When BeCuAgSiS4 (space group I-4) is calculated with GGA-PBEsol, the total (electronic + ionic) dielectric constant is 9.3.
We ran r2SCAN+D3(BJ)-ATM on TlGaCl2F4 (space group C2/m) and found that its total (electronic + ionic) dielectric constant is 10.8.
When CuCdAlTe3 (space group Cm) is calculated with GGA-PBEsol (remark: doubtful), the total (electronic + ionic) dielectric constant is 12.3.
When LiAg3HfSe4 (space group P-43m) is calculated with GGA-PBEsol, the total (electronic + ionic) dielectric constant is 9.4.
When K2TiCl2I4 (space group C2/m) is calculated with r2SCAN+D3(BJ)-ATM (remark: doubtful), the total (electronic + ionic) dielectric constant is 12.1.
When RbBeCl3 (space group Cmc21) (+1.6% [001] uniaxial strain) is calculated with GGA-PBEsol, the total (electronic + ionic) dielectric constant is 5.8.
When unstrained MgAl2O4 (spinel, Fd-3m) is measured, the static permittivity is 8.4 (single crystal, 298 K, at 1 MHz). We ran GGA-PBEsol on CaTi2O4-type magnesium aluminate (+1.5% [100] uniaxial strain) and found that its total (electronic + ionic) dielectric constant is 16.0.
We ran GGA-PBEsol on In3Al2P5 (space group I-4m2) (-2% biaxial strain parallel to (001)) (remark: doubtful) and found that its total (electronic + ionic) dielectric constant is 12.3.
We ran GGA-PBEsol on SrSnF6 (space group R-3) and found that its total (electronic + ionic) dielectric constant is 16.1.
We ran GGA-PBEsol on BaClBr (space group P4/nmm) and found that its total (electronic + ionic) dielectric constant is 7.9.
When BaBi2O6 (space group P-31m) is calculated with GGA-PBEsol, the total (electronic + ionic) dielectric constant is 12.4.
When 6H-Ba3SrTa2O9 is calculated with GGA-PBEsol, the total (electronic + ionic) dielectric constant is 19.9.